Calculated properties

wurtzite AlN co-doped with Ca (8.33% of cation sites) and Hf (8.33% of cation sites), (0001) film, +2% biaxial strain, one Al<sub>40</sub>Ca<sub>4</sub>Hf<sub>4</sub>N<sub>48</sub> SQS
functional: DFT (PBEsol)
remark: the same calculation in r2SCAN+rVV10 missed its lab check
electromechanical coupling kt²: 19.1 %

fluorinated In<sub>2</sub>O<sub>3</sub>(111) surface of the bixbyite phase at a F coverage of 3.4 nm⁻², reaction In* + F* + H2(g) → InH* + HF(g) at a top In atom (originally bonded to 3 O and 3 F), 1.78 nm² supercell
functional: ωB97M-V//r²SCAN+rVV10
remark: not checked against measurements; a state may be metastable
reaction energy of the ligand's uptake: 1.60 eV

the reaction C2H2* → 2 CH* on Mo/N-terminated β-Mo2N(001)
functional: harmonic transition-state theory on optB88-vdW//rev-vdW-DF2
remark: the same calculation in rev-vdW-DF2 missed its lab check on barriers
log10 of the forward rate constant in s⁻¹ (200 °C): -3.3
log10 of the forward rate constant in s⁻¹ (300 °C): -0.4
log10 of the forward rate constant in s⁻¹ (400 °C): 1.6
log10 of the backward rate constant in s⁻¹ (300 °C, per site at unit coverages): -9.6
log10 of the reaction probability per collision from the gas (300 °C): 0.0

P21/c Hf<sub>0.5</sub>Zr<sub>0.5</sub>O<sub>2</sub> with 6.25% of the cations replaced by Fe, charge-balanced by O vacancies at 1.56% site concentration, zero pressure, one Hf<sub>15</sub>Zr<sub>15</sub>Fe<sub>2</sub>O<sub>63</sub> SQS
functional: r²SCAN+rVV10
monoclinic angle: 99.2 degrees
volume per cation site: 34.48 Å³
net spin moment of the cell (from a start with parallel spins): 10 μB

Rh(111) with adsorbed CH<sub>3</sub>NHCH<sub>2</sub>
functional: rev-vdW-DF2
net Bader charge on the adsorbate: 0.05 e
work function change on adsorption (one adsorbate per 1.01 nm²): -1.02 eV
highest harmonic wavenumber of the adsorbate: 3323 cm-1

an adlayer of atomic Si on Mo/Si-terminated tetragonal MoSi2(110), 1.25 nm² cell
functional: rev-vdW-DF2
remark: not checked against measurements; at best metastable in rev-vdW-DF2
mean formation energy per adsorbate (15.2 per nm², against SiH4(g) and H2(g)): -0.34 eV
mean formation energy per adsorbate (16.0 per nm², against SiH4(g) and H2(g)): -0.29 eV
mean formation energy per adsorbate (16.8 per nm², against SiH4(g) and H2(g)): -0.21 eV

amorphous In-Ga-Zn oxide (In:Ga:Zn = 10:1:1), In atom (bonded to 5 O; 3.27 Å from the defect) at interstitial H (charge -1; as H on metal; nearest metals In at 2.0 Å, In at 2.0 Å, In at 2.5 Å, In at 3.0 Å and Zn at 3.1 Å)
functional: LAK on r²SCAN geometries
remark: such values missed their lab check, which had only other elements; a learned potential made the glass; usually not the lowest form at this charge; the sign means little, as η is near 1
quadrupole coupling C_Q of ¹¹⁵In: 204 MHz

(021) boundary between twin-related grains of MnP-type NiSi
functional: r2SCAN meta-GGA
shortest Ni-Ni distance: 2.51 Å
shortest Ni-Si distance: 2.21 Å
shortest Si-Si distance: 2.45 Å

β-silicon nitride (P6<sub>3</sub>/m), nitrogen on the silicon site, charge 0, spin 1/2, about C1 symmetry, nucleus: Si with 4 N at 1.72 to 1.79 Å, 2.76 Å from the atom with the most spin
functional: DD-PBE0 on HSE06 geometries
net spin on the atom (in its Voronoi cell): 0.009 electrons

NiSnY (Pnma), r2SCAN cell and atomic positions, with c > a > b
functional: HSE06 + Boltzmann transport with a constant relaxation time
remark: the same calculation in r2SCAN missed its lab check on Hall coefficients for a constant mean free path; so anisotropic that a polycrystal's value can lie far from the mean
ordinary weak-field Hall coefficient at 295 K (negative if electron-like) (field along a): 7.42 ×10⁻¹⁰ m³/C
ordinary weak-field Hall coefficient at 295 K (negative if electron-like) (field along b): -0.305 ×10⁻¹⁰ m³/C
ordinary weak-field Hall coefficient at 295 K (negative if electron-like) (field along c): 3.79 ×10⁻¹⁰ m³/C
ordinary weak-field Hall coefficient at 295 K (negative if electron-like) (averaged over directions): 3.64 ×10⁻¹⁰ m³/C

diamond cubic Si (Fd-3m), O on Si's site, charge -1, 1 unpaired electron, O relaxed off the site, like an interstitial beside a vacancy, no free-carrier scattering, 1e20 defects/cm³, 300 K, relaxation-time approximation
functional: HSE06 (partly with r²SCAN force constants) + T-matrix and Boltzmann transport
remark: the same calculation in r2SCAN missed its lab check on dopants that give free carriers; leaves out scattering by the defect's spin or reorientation; from a small supercell, whose images affect the defect strongly
phonon frequency (below which 50% of the heat is carried): 1.2 THz
phonon mean free path (below which 50% of the heat is carried): 2300 nm

bare Mo(110) slab, reaction C4H9S* + H2O → BuSH + OH* at a full inhibitor layer of butanethiol (bound by BuSH → C4H9S* + ½ H2; 5.9 per nm²), 1.54 nm² supercell, gas pressure 10 Pa
functional: transition-state theory on r²SCAN+rVV10
remark: this method missed its lab check on layers' densities and losses; a higher saddle may lie on the way; the loss may only thin the layer
log10 of the net rate per site in s⁻¹, ignoring competing reactions (150 °C): -11.8
log10 of the net rate per site in s⁻¹, ignoring competing reactions (250 °C): -8.2
log10 of the net rate per site in s⁻¹, ignoring competing reactions (350 °C): -5.8
log10 of the net rate per site in s⁻¹, ignoring competing reactions (450 °C): -4.1

amorphous InGaZnO_x (In/Ga/Zn molar ratio 4/2/3), O atom (neighbours Ga at 1.86 Å (which has 4 O), Ga at 1.94 Å (6 O), Zn at 1.98 Å (4 O), In at 2.40 Å (6 O); 3.49 Å from the defect) at interstitial H (charge -1; as H on metal; nearest metals Zn at 1.7 Å, In at 2.0 Å, Ga at 2.5 Å, Zn at 3.0 Å and In at 3.1 Å)
functional: r2SCAN meta-GGA
remark: such values missed their lab check; a learned potential made the glass; usually not the lowest form at this charge; includes a lasting rearrangement of the glass
quadrupole coupling C_Q of ¹⁷O: -2.36 MHz
field-gradient asymmetry η: 0.77

aqueous-phase [Zn(H<sub>2</sub>O)<sub>6</sub>]2+, oct., spin mult. 1
functional: B3LYP-D4/C-PCM with 12 explicit outer waters
mean bond length from Zn to water: 2.146 Å
mean number of hydrogen bonds donated to the outer waters: 11.7
mean number of hydrogen bonds accepted from the outer waters: 4.7

Nb3Ru5B2 (P4/mbm), r2SCAN structure
functional: HSE06 + Boltzmann transport with a constant relaxation time
remark: the same calculation in r2SCAN missed its lab check on Hall coefficients for a constant mean free path; so anisotropic that a polycrystal's value can lie far from the mean
ordinary weak-field Hall coefficient at 295 K (negative if electron-like) (field along a): 0.158 ×10⁻¹⁰ m³/C
ordinary weak-field Hall coefficient at 295 K (negative if electron-like) (field along c): 81.9 ×10⁻¹⁰ m³/C
ordinary weak-field Hall coefficient at 295 K (negative if electron-like) (averaged over directions): 27.4 ×10⁻¹⁰ m³/C

germanium, substitutional calcium atom, 1×10²⁰ cm⁻³ defects in the -2 charge state, Ca displaced on relaxation into an interstitial–vacancy-like pair, without phonon–carrier scattering
functional: HSE06 (partly with r²SCAN force constants) + T-matrix and Boltzmann transport
remark: the same calculation in r2SCAN missed its lab check on dopants that give free carriers; from a small supercell, whose images affect the defect strongly
lattice thermal conductivity at 300 K (with only the defect's mass change): 62.5 W/(m K)
lattice thermal conductivity at 300 K (with only the defect's force-constant change): 25.6 W/(m K)

In-Sb bond breaking by HCl(aq) in InSb modeled as an In(OH)<sub>2</sub>(H<sub>2</sub>O)-SbH<sub>2</sub> cluster, microsolvated by 3 additional waters, etchant at 1 mol L⁻¹ with its components already associated, alternative to the lowest-energy path found, new group first adds to the metal
functional: r²SCAN-D4/SMD//B3LYP-D4
remark: this method missed its lab check; the vibrations don't confirm a saddle; the metal has fewer neighbors than in many solids, so may react far more easily than its film; the metal may hold too few waters; ωB97M-V's barriers on metals are below measured ones
Gibbs energy barrier at 25 °C (largest rise from the reactants or any minimum reached first): 133.5 kJ/mol

aluminum arsenide, niobium replacing aluminum
functional: DD-RSH-CAM
remark: a charge may not be stable
highest stable charge: 2 e

gaseous GaMe(NiPr2), name: (diisopropylamido)(methyl)gallium
functional: ωB97X-D3(BJ)
zero-point energy: 6.307 eV

B20 CoSi (P213), Ga on Si's site
functional: DFT (PBEsol)
remark: not checked against measurements
relaxation volume: 2.9 Å³
slope of the formation energy with tensile biaxial strain in the (001) plane: -52 meV/%
slope of the formation energy with tensile strain under uniaxial stress along [100]: -19 meV/%

bare Ru(0001) slab, reaction Ru(tmm)(CO)3 → Ru(tmm)(CO)2* + CO* (Ru(tmm)(CO)3 = tricarbonyl(trimethylenemethane)ruthenium) at a full inhibitor layer of aniline (bound by aniline → C6H6N* + ½ H2; 1.9 per nm²), less one molecule per cell,, surface cell area 1.57 nm²
functional: r²SCAN+rVV10
remark: not checked against measurements
transition-state energy (relative to the separated reactants): -3.94 eV
activation barrier (from the adsorbed state): 0.07 eV
shift of the transition-state energy by the inhibitor (inhibited less uninhibited surface, each at its best site): 0.00 eV
reaction energy (from the separated reactants to the adsorbed products): -4.14 eV

the gas-phase reaction Ni(CH2CHCH2)Cp → Ni + cyclo[CH(CH2CHCH2)CHCHCHCH]
functional: RPBE//PBE0-D3(BJ)
remark: the same calculation in ωB97M-V missed its lab check on main-group barriers; the saddle lies below the separated products; the products need a change of spin
activation enthalpy at 298 K (one step): 172.9 kJ/mol

interstitial O in amorphous InGaZnO4 of low density (4.75 g/cm³), at a site where it rests at charge 0 as a peroxide ion, with O bonded to Ga at 1.84 Å, and O bonded to Zn at 1.90 Å, In at 2.18 Å
functional: HSE06 hybrid DFT
remark: a learned potential made the glass; not checked against measurements, and a related check on crystals missed; one site in one model
transition level above valence band (0/-2): 1.66 eV

reaction Cu(hfac)* → Cu* + hfac* on Cu(111), hfac: hexafluoroacetylacetonate
functional: rev-vdW-DF2
Cu-O distance in the transition state (breaking bond): 3.89 Å
magnitude of the transition state's imaginary frequency (rigid slab): 21 cm-1
net Bader charge on the adsorbate in the transition state: -0.80 e
zero-point correction to the forward barrier: -0.03 eV